DFT results

Within r2SCAN meta-GGA, Zr3TiPb2O4 in Amm2 is found to have an average bond length from Ti to its 4 closest atoms of 2.145 angstrom.